Computed values

Within r2SCAN, Ac1 Co1 H6 (space group No. 166) is found to have an electrons per atom (filled shells, Ac 6d) of 1.8, a band centre from the valence band top (filled shells, Ac 6d) of -2.80 eV, an electrons per atom (filled shells, Ac 5f) of 0.5, a band centre from the valence band top (filled shells, Ac 5f) of -1.96 eV, an electrons per atom (filled shells, Co 3d) of 7.8 and a band centre from the valence band top (filled shells, Co 3d) of -0.78 eV.
Within r2SCAN, Ca8 Cu2 In1 (space group No. 12) is found to have a plasma frequency of 2.30 eV, a rms Fermi velocity of 3.28 ×10⁵ m/s, a resistivity times mean free path of 32.4 ×10⁻¹⁶ Ω m², a lowest plasma frequency of 2.11 eV, a highest plasma frequency of 2.43 eV and a resistivity times mean free path along best axis of 30.5 ×10⁻¹⁶ Ω m².
Within r2SCAN, Li3 Pu1 Se6 Ti2 (space group No. 12) is found to have an electrons per atom (filled shells, Pu 6d) of 2.2, an electrons per atom (filled shells, Pu 5f) of 5.4, a band centre from the Fermi level (filled shells, Pu 5f) of -0.94 eV, an electrons per atom (filled shells, Ti 3d) of 2.6, a band centre from the Fermi level (filled shells, Ti 3d) of -2.38 eV and an electrons per atom (filled shells, Se 4p) of 4.8.
Within r2SCAN, NiRh2 (space group Immm) is found to have an energy of formation of 0.04 eV/atom.
Within r2SCAN, Cr1 H6 Na1 Rb2 (space group No. 225) is found to have a net moment of 0.00 μB/atom.
Np1 Rb1 Te3 Tl1 (space group No. 11) was studied in r2SCAN+rVV10, where its mean Bader charge (Rb) equals 0.80 e, its mean Bader charge (Tl) equals 0.25 e, its mean Bader charge (Np) equals 1.66 e and its mean Bader charge (Te) equals -0.90 e.
Within r2SCAN+rVV10, ordered Mg0.25Hg0.25Cd0.5Se (space group No. 121) is found to have a bulk over shear modulus of 3.62, a longitudinal sound speed of 3.56 km/s, a transverse sound speed of 1.60 km/s, a mean sound speed of 1.80 km/s, a Debye temperature of 177 K and a minimum lattice thermal conductivity of 0.41 W/(m K).
Within r2SCAN+rVV10, Fr1 Gd1 Hg1 S3 (space group No. 63) is found to have an energy of formation of -1.49 eV/atom.
Within r2SCAN, Cu1 Tc2 U1 (space group No. 123) is found to have a states at the Fermi level per eV per atom of its element (U 6d) of 0.37, a states at the Fermi level per eV per atom of its element (U 5f) of 0.99, a states at the Fermi level per eV per atom of its element (Tc 4d) of 0.63 and a states at the Fermi level per eV per atom of its element (Cu 3d) of 0.17.
Within HSE06, As1 Ce1 Mn1 O5 (space group No. 15) is found to have a theoretical band gap of 1.98 eV.
Ba6ZnMn2Cl6F12 (space group P-3) was studied in r2SCAN+U, where its other spins edge below the valence band top equals 1.09 eV and its other spins edge above the conduction band bottom equals 0.09 eV.
Within r2SCAN, Ni3 Pt1 S6 Tl2 (space group No. 164) is found to have a distance to the next valence band of 0.24 eV.